CdGa4O7 (C2/c)
functional: HSE06
net magnetization: 0.00 μB per atom

CuAu-ordered InAlAs2 (P-4m2)
functional: HSE06+D3
net magnetization: 0.00 μB per atom

ScNb2O6 (P21/c)
functional: r2SCAN0
net magnetization: 0.11 μB per atom

Ag4TeS5 (P-1)
functional: r2SCAN+rVV10
net magnetization: 0.00 μB per atom

InTiN2 (R-3m)
functional: PBEsol
net magnetization: 0.00 μB per atom

Pd5B3 (I4/mcm)
functional: r²SCAN
net magnetization: 0.00 μB per atom

AgTa3O8 (Ibam)
functional: HSE06
net magnetization: 0.00 μB per atom

trigonal Te (P3121)
functional: r2SCAN+rVV10
net magnetization: 0.00 μB per atom

CuAl3As2Se2 (P-4m2)
functional: r²SCAN
net magnetization: 0.00 μB per atom

CaSnO3 (R-3)
functional: r2SCANh
net magnetization: 0.00 μB per atom

Sc5SbSe4 (R-3m)
functional: r²SCAN
net magnetization: 0.00 μB per atom

GeSi2Se6 (C2/c)
functional: r2SCAN+rVV10
net magnetization: 0.00 μB per atom

HfB12 (Fm-3m)
functional: r²SCAN
net magnetization: 0.00 μB per atom

Cs5BiO (Immm)
functional: r2SCAN+rVV10
net magnetization: 0.00 μB per atom

Zn5Te4S (P3m1)
functional: r2SCAN+rVV10
net magnetization: 0.00 μB per atom

Mn6AlSi (C2/m)
functional: r²SCAN
remark: the magnetic order is undecided
net magnetization: 0.00 μB per atom

SnS2 (R-3m)
functional: r2SCAN+rVV10
net magnetization: 0.00 μB per atom

Ti8O13 (R-3)
functional: HSE06
net magnetization: 0.29 μB per atom

Cd4ZnO5 (R-3m)
functional: HSE06
net magnetization: 0.00 μB per atom

Sr2PrInTe5 (Cmc2_1)
functional: r2SCAN+rVV10
remark: 4f moments left out
net magnetization: 0.00 μB per atom

Sc4GeTe3 (I4/mmm)
functional: r²SCAN
net magnetization: 0.00 μB per atom

Sr2RhO4 (I4_1/acd)
functional: r²SCAN
remark: the magnetic order is undecided
net magnetization: 0.14 μB per atom

Y3Co4 (Immm)
functional: r²SCAN
net magnetization: 0.00 μB per atom

La2SnS5 (Pbam)
functional: r2SCAN+rVV10
net magnetization: 0.00 μB per atom

Tm3NiSi3 (C2/m)
functional: r²SCAN
remark: 4f moments left out
net magnetization: 0.00 μB per atom

Hf2Zr2O (P4/mmm)
functional: r²SCAN
net magnetization: 0.00 μB per atom

Ta2NbB4 (Immm)
functional: r²SCAN
net magnetization: 0.00 μB per atom

Y4GaGe3 (Pmm2)
functional: r²SCAN
net magnetization: 0.00 μB per atom

Hf3O3N2 (Cmcm)
functional: HSE06
net magnetization: 0.00 μB per atom

Cd2OTe (I-42d)
functional: LAK
net magnetization: 0.00 μB per atom

WGe2 (Pnma)
functional: r²SCAN
net magnetization: 0.00 μB per atom

PbGeO3 (R-3)
functional: HSE06+D3
net magnetization: 0.00 μB per atom